With PBE0-D3(BJ), we obtain for the gas-phase reaction BiH2(tBu) → BiH + isobutane (remark: not checked against measurements; spin-orbit coupling is treated only roughly) a reaction enthalpy at 298 K of -18.4 kJ/mol and a reaction entropy at 298 K and 1 bar of 131 J/(mol K).